## low-density a-InGaZnO4 (ρ = 4.75 g/cm³), O atom (bonded to 2 In, 1 Ga and 1 Zn; 3.63 Å from the defect) at an O vacancy (charge +2; the missing O was bonded to 3 In and 1 Ga; nearest metals In at 2.0 Å, Ga at 2.2 Å, In at 2.4 Å, In at 2.8 Å and Zn at 3.5 Å)
r2SCAN meta-GGA results
remark: not checked against measurements; a learned potential made the glass; without the cell's charged background, about 0.2 eV higher per unit of positive charge; with the core hole its sign may differ
initial-state ΔBE(O 1s) vs. the O mean in the defect-free film: 0.42 eV
initial-state O 1s core-level binding energy shift relative to the same atom in the defect-free structure: -0.10 eV